Crystal; Symmetry; Case; Method; Share of κ_lat due to interband phonon tunnelling at 300 K (r2SCAN, Boltzmann equation, mass substitution on one element) [%]; Four-phonon contribution to the total scattering rate of heat-carrying phonons at 300 K with one element's mass modified (BTE, r2SCAN) [%]; Phonon mean free path at 50% cumulative lattice thermal conductivity at 300 K (BTE, r2SCAN, one element's mass changed) [nm]; BTE-calculated LTC along the a axis at 300 K using r2SCAN with one element assigned a different mass [W m⁻¹ K⁻¹]; κL along b at 300 K (r2SCAN, phonon BTE, modified mass for one element) [W m⁻¹ K⁻¹]; r²SCAN Boltzmann transport lattice thermal conductivity κ_lat along c at 300 K with an artificial mass for one element [W m⁻¹ K⁻¹]
BaMg5As4 (barium magnesium arsenide); P-3m1; temperature: 300, mass of: Ba, mass: 24.3; Boltzmann equation in r²SCAN+rVV10, with Ba's mass set to 24.3; 11.96; 15.9; 7.9; 1.93; 1.93; 1.65